* In3Se2S2 [C2/m]: r2SCAN r2SCAN resistivity of a square wire of width 8 nm at room temperature, including any spin-orbit correction 84.0 micro-ohm cm, r2SCAN Drude scattering time τ of electrons at room temperature, including any SOC correction 5.1 fs, ρph(77 K) from Ziman's formula (r2SCAN, with any SOC correction) 15.83 micro-ohm cm, r²SCAN intraband plasma frequency with spin-orbit coupling correction, if any 3.38 eV, phonon-limited (1/ρ)(dρ/dT) at room temperature 0.351 % per K, resistivity anisotropy ρ_max/ρ_min (r2SCAN, with any spin-orbit correction) 4.66
* EuGd2Se4 [I-42d]: r2SCAN modulus of elasticity in shear 33 GPa, Young's modulus 84 GPa
* SrBON [R-3c, no. 167]: HSE06 calculated smallest direct gap 4.81 eV, calculated band gap with SOC 4.77 eV
* LaZnAsO [P4/nmm, no. 129], temperature: 300, grain: 20: Boltzmann equation in PET-MAD, on a structure that the potential relaxed and DFT didn't mean lattice thermal conductivity κL at room temperature (BTE, machine learning potential) 6.12 W m⁻¹ K⁻¹, highest principal lattice thermal conductivity at room temperature from the Peierls–Boltzmann equation with a machine-learned force field 7.89 W m⁻¹ K⁻¹, smallest principal value of the MLIP-based BTE lattice thermal conductivity tensor at room temperature 2.59 W m⁻¹ K⁻¹, ratio of κL along the most conductive direction to that along the least conductive at room temperature (Boltzmann transport, ML interatomic potential) 3.05, isotopically pure mean κL at room temperature (MLIP, BTE) 6.16 W m⁻¹ K⁻¹, average phonon broadening relative to mode frequency at room temperature from the BTE with a machine-learning force field 2.18 %
* MgZn2O3 [Cmc21], temperature: 300: Boltzmann equation in r2SCAN Tr(κL)/3 at room temperature from DFT (r2SCAN) and the Boltzmann transport equation 26.07 W m⁻¹ K⁻¹, smallest principal value of the lattice thermal conductivity tensor at room temperature from the Boltzmann transport equation with r²SCAN 23.52 W m⁻¹ K⁻¹, highest-to-lowest directional ratio of lattice thermal conductivity κl at room temperature obtained by solving the BTE with r2SCAN force constants 1.28, mode-averaged phonon linewidth normalized by frequency at room temperature with the r2SCAN meta-GGA 0.9 %, relative coherence contribution to the lattice thermal conductivity at room temperature (r2SCAN) 0.79 %
* HfSeS [P3m1, no. 156]: TASK calculated Eg,dir^TASK − Eg,fund^TASK 0.88 eV
* WRu3 [P63/mmc, no. 194]: G0W0 from r2SCAN G0W0 quasiparticle lifetime of electrons 2 eV above the Fermi level 9.0 fs, electron λ_inel (2 eV, G₀W₀) 2.68 nm, electron λ_inel (5 eV, G₀W₀) 1.7 nm, G0W0 hole lifetime at 2 eV 5.2 fs, inelastic mean free path (IMFP) of 2 eV holes from G₀W₀ 1.6 nm
* Rb3SbO3 [P213, no. 198]: HSE06 calculated smallest direct gap 4.34 eV